DFT results

strontium dialuminate (space group C2/c), biaxially strained by +2% in the (001) plane, cell otherwise fixed | CAM-B3LYP | computed band gap: 8.52 eV [measured: SrAl4O7 (C2/c): optical gap = 5.11 eV (powder, doped with 15% Dy3+, combustion synthesis, UV absorption)]
Mn3Pd (space group Pm-3m) | optB86b-vdW | magnetic moment: 0.36 μB/atom
BaB2PbO6 (space group R-3), biaxially strained by +3% in the (10-10) plane, cell otherwise fixed | PBEsol (remark: without LO-TO splitting) | highest zone-center phonon: 1168 cm-1
BaIn2Ga2 (space group I4/mmm), under 2 GPa | LDA | volume: 23.4 Å³/atom
CaScZn4 (space group Pmmm) | r2SCAN | density of states within about 0.2 eV of the Fermi level: 0.505 states/eV per atom
BaCuGa3 (space group I4mm), at the lattice parameters of BaCuSn3 | r²SCAN+SOC | density of states within about 0.2 eV of the Fermi level: 0.531 states/eV per atom
Rb2PdF2Br2 (space group Pmm2), at the lattice parameters of Rb2PdF2Cl2 | evGW@r²SCAN | computed band gap: 4.86 eV
Mn2FeCoNi8 (space group Fmmm) | r2SCAN (remark: not the ground state) | formation energy: -0.09 eV/atom
thallium cobalt trichloride (space group P6_3/mmc), -1.6% biaxial strain parallel to (10-10) | HSE06 | largest spin moment on one atom: 2.699 μB | energy relative to the unstrained cell: 1.903 meV/atom | mean in-plane stress, positive in tension: -0.771 GPa
germanium(IV) fluoride (space group I-43m) | rVV10 | lowest optical phonon at the zone centre (negative if imaginary): 131.7 cm⁻¹
orthorhombic palladium monosilicide | PET-OMAD-S (machine-learned potential) (remark: without LO-TO splitting) | highest zone-center phonon: 382 cm-1
Ti3ZrC2As2 (space group P3m1), at the lattice parameters of Ti3TaC2As2 | r2SCAN | resistivity at 300 K: 49.6 μΩ cm